Calculated properties

| Compound | System | Functional | Remark | Average distance from Br to its nearest neighbors [angstrom] | Shortest Br nearest-neighbor distance [angstrom] | Longest first-neighbour distance around the bromine atom [angstrom] | off-centre displacement of bromine [angstrom] | avg. NN bond length of the replaced host atom (undoped) [angstrom] |
|---|---|---|---|---|---|---|---|---|
| Br_Se-doped wurtzite CdSe (P63mc, 1.39% of Se sites, 2.4×10²⁰ cm⁻³) | neutral impurity centers of point symmetry 3m, periodically repeated, lattice vectors from the r2SCAN+rVV10 pristine crystal | r²SCAN | not checked against measurements | 2.886 | 2.881 | 2.903 | 0.01 | 2.642 |